Simulation summary

G0W0@r2SCAN + r2SCAN+rVV10 relaxation energies run on zinc-blende GaSb (F-43m), interstitial Mo (remark: an unsure finite-size correction; a lower state may be missing; spin-orbit coupling matters here, and is left out; less sure for a partly filled d or f shell; not converged with the cell's size; not checked against measurements) finished: trap level E_t − E_v (+1/0) = 0.39 eV